Simulation summary

substrate-free HfO2 film 8 cation layers thick, cut parallel to the (001) plane of the antipolar Pbca crystal, Miller indices referred to a 10.0 × 5.2 × 5.0 Å cell, clean surface by one-shot HSE06 on r²SCAN+rVV10 orbitals and geometries (remark: not checked against measurements) => surface energy (mean of both faces) 1.8 J m⁻², energy with respect to the bulk monoclinic (P21/c) phase 412.6 meV per cation, energy of the parent bulk crystal relative to the bulk monoclinic (P21/c) phase 56.9 meV per cation
MgO (100) surface, no adsorbates, reaction Mg* + Hacac(g) → Mg(acac)* + H* (on O) at a top Mg atom (originally bonded to 5 O), cell area 1.41 nm² by RPBE//r²SCAN+rVV10 (remark: not checked against measurements) => ligand uptake energy (negative = exothermic) -0.27 eV
elementary step Al(CH3)Cl* → AlCl* + CH3* on θ-CuAl2(001) with Al termination by r²SCAN+rVV10//rev-vdW-DF2 (remark: this method puts whole depositions too far uphill) => surface reaction energy ΔE, each adsorbate in its own cell 0.44 eV
gaseous PI⁻, doublet, anion of: phosphorus monoiodide by ωB97X-D3(BJ) => stockholder (Hirshfeld) charge on P -0.63 e, stockholder (Hirshfeld) charge on I -0.37 e, Hirshfeld spin on P 0.90, Hirshfeld spin on I 0.10
amorphous In-Ga oxide (In:Ga = 1:2), O atom (bonded to 1 In and 2 Ga; 3.16 Å from the defect) at an O vacancy holding one H (charge -1; as H on metal; the missing O was bonded to 2 In and 1 Ga; nearest metals Ga at 1.5 Å, In at 2.0 Å, In at 2.4 Å, Ga at 3.0 Å and Ga at 3.4 Å) by DFT (r2SCAN) (remark: such values missed their lab check; a learned potential made the glass; metals trap two of the electrons, and in HSE06 such forms are almost never as stable as charge +1) => ¹⁷O quadrupole coupling constant (C_Q) 6.28 MHz, electric-field-gradient (EFG) asymmetry η 0.44
gas-phase dissociation OtBu → Me2CO + CH3, parent molecule: tert-butoxyl radical by CCSD(T)//ωB97X-D3(BJ) (remark: not checked against measurements) => D_0 0.07 eV
pristine copper (111) substrate, surface Cu atom (bonded to 9 Cu, and to 2 F of the adsorbate; 0.1 Å above the adsorbate-free surface's top heavy atom) beside reacted BrF3 (split into Br (on Cu) and 3 × F (on Cu)), coverage 1.14 × 10¹⁴ cm⁻² by r²SCAN+rVV10 (remark: other products may be lower) => smallest bonded Cu–Cu distance 2.48 Å, longest Cu-Cu bond distance 2.61 Å, shortest surface–adsorbate Cu–F distance 2.11 Å, largest Cu(surface)–F(adsorbate) bond distance 2.16 Å
tantalum disilicide (space group P6_222), Ta on the Si site by LAK + defect scattering theory (remark: not checked against measurements) => Δρ_0,avg/c in the dilute limit 51.2 μΩ cm per at.%
gaseous HfCl2(OH)2, name: dichlorodihydroxohafnium by binary-encounter-Bethe (BEB) theory on Hartree-Fock orbitals with an ωB97M-V threshold (remark: not checked against measurements; Hartree-Fock's electronic state may differ from DFT's) => total electron-impact ionization cross section at 12 eV 0.0702 Å², total electron-impact ionization cross section at 15 eV 1.23 Å², total electron-impact ionization cross section at 20 eV 4.27 Å², total electron-impact ionization cross section at 30 eV 8.46 Å², total electron-impact ionization cross section at 50 eV 12.0 Å², total electron-impact ionization cross section at 70 eV 12.9 Å²
adsorbed SiBr4 on clean Pnma NiSi(010), with b the shortest cell edge, molecular adsorbate, areal density 0.89 nm⁻² by r²SCAN+rVV10 (remark: the thin slab distorts; the surface is metastable, as it has a lower form; at best metastable, as a reacted form is lower in r2SCAN+rVV10) => E_def,surf 0.08 eV, adsorbate strain energy (distortion/interaction analysis) 0.02 eV, interaction energy of adsorbate and substrate frozen in their adsorbed geometries -0.91 eV, nonlocal dispersion component of E_ads -0.48 eV, zero-point vibrational energy difference upon adsorption 0.01 eV, top harmonic vibrational wavenumber of the adsorbate 493 1/cm
reaction HiPr-amd* → iPr-amd* + H* on Ni-terminated δ-Ni2Si(100) (axes b < a < c), HiPr-amd: N,N'-diisopropylacetamidine, iPr-amd: N,N'-diisopropylacetamidinate by RPBE//rev-vdW-DF2 => activation barrier relative to the adsorbed reactant 1.10 eV, E_a,app (from the gas-phase reactant) 0.84 eV
gas-phase dissociative electron attachment e⁻ + GeH(OMe)3 → Ge(OMe)3 + H⁻ by r²SCAN-D4//ωB97X-D3(BJ) (remark: not checked against measurements) => 0 K thermochemical limit for the reaction 2.59 eV
C substituting for Si at the coincidence interface of Si-terminated NiSi2(111) with Ti-terminated TiN(111), Γ = 1/0.88 atoms/nm², 7:12 interface supercell, twisted by 10.9°, TiN lattice strained -2.8% and -2.8% by RPBE (remark: the same calculation in r2SCAN missed its lab check; an idealized interface, with no sites tried inside the TiN; the conductor would break within itself first) => solute-induced change in the work of separation per solute atom in the Rice-Wang model, solute on the TiN side after fracture (negative = embrittling) -0.86 eV
clean (110) surface of molybdenum, reaction [C5H7O2]* + Mo(cht)(CO)3 → [C5H7O2]Mo(cht)(CO)2* + CO (Mo(cht)(CO)3 = tricarbonyl(cycloheptatriene)molybdenum) at a full inhibitor layer of acetylacetone (enol) (bound by Hacac → C5H7O2* + ½ H2; 3.3 per nm²), cell footprint 1.54 nm², gas pressure set to 10 Pa by transition-state theory on optB88-vdW//r²SCAN+rVV10 (remark: not checked against measurements; an unconfirmed saddle; with estimated vibrations) => activation energy of the reaction from the adsorbed state, from the local Arrhenius slope at 250 °C 1.98 eV, log10 of the first-order rate constant for reaction of the adsorbed species, in s⁻¹, at 250 °C -9.4, log10(k_rev/s⁻¹) at 250 °C 12.2, log10 of the probability of reaction per gas-surface collision at 250 °C -20.6
fluorinated wz-ZnO(10-10), 11.9 F nm⁻², ligand transfer F* + CCl4 → Cl* + CFCl3, which hands Cl to a top Zn atom (originally bonded to 4 F and 1 O), cell area 1.34 nm² by HSE06-D3(BJ)//r²SCAN+rVV10 (remark: not checked against measurements; the product has a lower form; the surface is metastable, as it has a lower form) => ΔE_r from isolated reactants to desorbed products 0.09 eV, desorption energy (E_des) of the gas-phase product 0.58 eV
a-SiO2 functionalized with OH at 4.1 groups/nm², C atom (in C12H14Hf; bonded to H, 2 C and Hf; one of 8 alike) of the adsorbed product of the step O-H* + O-Hf(MeCp)2(OMe)* → (O)2Hf(MeCp)2* + MeOH (earlier: Hf(MeCp)2Me(OMe) binds at O-H and loses Me as CH4), coverage 0.69 × 10¹⁴ cm⁻² by r²SCAN ΔSCF on r²SCAN+rVV10 geometries (remark: its lab check passed, but had no case like this; one small patch, and a learned potential made the glass; the surface is metastable, as it has a lower form; the product may have lower forms) => binding energy E_b of the carbon 1s level with respect to the vacuum level of the surface without adsorbates (calibrated to one measured line) 290.16 eV